First-principles data

When gaseous InMe (name: methylindium) is calculated with G0W0@ωB97X-D3(BJ)//ωB97X-D3(BJ) (remark: not checked against measurements), the electron binding energy of occupied level 2, numbered downward from the highest with degenerate levels taken together is 12.0 eV, the electron binding energy of occupied level 3, numbered downward from the highest with degenerate levels taken together is 13.3 eV, the electron binding energy of occupied level 4, numbered downward from the highest with degenerate levels taken together is 21.1 eV and the electron binding energy of occupied level 5, numbered downward from the highest with degenerate levels taken together is 24.1 eV. We ran G0W0@ωB97X-D3(BJ)//ωB97X-D3(BJ) on gaseous SbMe2(NHMe) (name: dimethyl(methylamido)antimony) (remark: not checked against measurements) and found that its electron binding energy of occupied level 2, numbered downward from the highest with degenerate levels taken together is 8.9 eV, its electron binding energy of occupied level 3, numbered downward from the highest with degenerate levels taken together is 10.8 eV, its electron binding energy of occupied level 4, numbered downward from the highest with degenerate levels taken together is 11.7 eV, its electron binding energy of occupied level 5, numbered downward from the highest with degenerate levels taken together is 13.7 eV, its electron binding energy of occupied level 6, numbered downward from the highest with degenerate levels taken together is 13.9 eV and its electron binding energy of occupied level 7, numbered downward from the highest with degenerate levels taken together is 14.3 eV. We ran G0W0@ωB97X-D3(BJ)//ωB97X-D3(BJ) on gaseous GaClI2 (name: chlorodiiodogallium) (remark: not checked against measurements) and found that its electron binding energy of occupied level 2, numbered downward from the highest with degenerate levels taken together is 10.3 eV, its electron binding energy of occupied level 3, numbered downward from the highest with degenerate levels taken together is 10.5 eV, its electron binding energy of occupied level 4, numbered downward from the highest with degenerate levels taken together is 10.7 eV, its electron binding energy of occupied level 5, numbered downward from the highest with degenerate levels taken together is 11.2 eV, its electron binding energy of occupied level 6, numbered downward from the highest with degenerate levels taken together is 12.3 eV and its electron binding energy of occupied level 7, numbered downward from the highest with degenerate levels taken together is 12.6 eV. When gaseous GaCl3(NHMe2) (name: trichloro(dimethylamine)gallium) is calculated with G0W0@ωB97X-D3(BJ)//ωB97X-D3(BJ) (remark: not checked against measurements), the electron binding energy of occupied level 2, numbered downward from the highest with degenerate levels taken together is 11.4 eV, the electron binding energy of occupied level 3, numbered downward from the highest with degenerate levels taken together is 11.5 eV, the electron binding energy of occupied level 4, numbered downward from the highest with degenerate levels taken together is 11.5 eV, the electron binding energy of occupied level 5, numbered downward from the highest with degenerate levels taken together is 12.7 eV, the electron binding energy of occupied level 6, numbered downward from the highest with degenerate levels taken together is 12.8 eV and the electron binding energy of occupied level 7, numbered downward from the highest with degenerate levels taken together is 14.8 eV. We ran G0W0@ωB97X-D3(BJ)//ωB97X-D3(BJ) on gaseous PbMe4 (name: tetramethyllead) (remark: not checked against measurements) and found that its electron binding energy of occupied level 2, numbered downward from the highest with degenerate levels taken together is 13.9 eV, its electron binding energy of occupied level 3, numbered downward from the highest with degenerate levels taken together is 15.7 eV, its electron binding energy of occupied level 4, numbered downward from the highest with degenerate levels taken together is 21.7 eV and its electron binding energy of occupied level 5, numbered downward from the highest with degenerate levels taken together is 22.5 eV. We ran G0W0@ωB97X-D3(BJ)//ωB97X-D3(BJ) on gaseous SbO2(OH) (name: hydroxodioxoantimony) (remark: not checked against measurements) and found that its electron binding energy of occupied level 2, numbered downward from the highest with degenerate levels taken together is 11.9 eV, its electron binding energy of occupied level 3, numbered downward from the highest with degenerate levels taken together is 12.6 eV, its electron binding energy of occupied level 4, numbered downward from the highest with degenerate levels taken together is 13.3 eV, its electron binding energy of occupied level 5, numbered downward from the highest with degenerate levels taken together is 14.2 eV, its electron binding energy of occupied level 6, numbered downward from the highest with degenerate levels taken together is 14.5 eV and its electron binding energy of occupied level 7, numbered downward from the highest with degenerate levels taken together is 16.6 eV. We ran G0W0@ωB97X-D3(BJ)//ωB97X-D3(BJ) on gaseous SbF2Cl (name: chlorodifluoroantimony) (remark: not checked against measurements) and found that its electron binding energy of occupied level 2, numbered downward from the highest with degenerate levels taken together is 12.5 eV, its electron binding energy of occupied level 3, numbered downward from the highest with degenerate levels taken together is 14.5 eV, its electron binding energy of occupied level 4, numbered downward from the highest with degenerate levels taken together is 14.7 eV, its electron binding energy of occupied level 5, numbered downward from the highest with degenerate levels taken together is 15.1 eV, its electron binding energy of occupied level 6, numbered downward from the highest with degenerate levels taken together is 15.7 eV and its electron binding energy of occupied level 7, numbered downward from the highest with degenerate levels taken together is 15.9 eV. When gaseous SbH2(OEt) (name: ethoxodihydridoantimony) is calculated with G0W0@ωB97X-D3(BJ)//ωB97X-D3(BJ) (remark: not checked against measurements), the electron binding energy of occupied level 2, numbered downward from the highest with degenerate levels taken together is 10.3 eV, the electron binding energy of occupied level 3, numbered downward from the highest with degenerate levels taken together is 11.1 eV, the electron binding energy of occupied level 4, numbered downward from the highest with degenerate levels taken together is 12.2 eV, the electron binding energy of occupied level 5, numbered downward from the highest with degenerate levels taken together is 13.5 eV, the electron binding energy of occupied level 6, numbered downward from the highest with degenerate levels taken together is 13.5 eV and the electron binding energy of occupied level 7, numbered downward from the highest with degenerate levels taken together is 14.1 eV.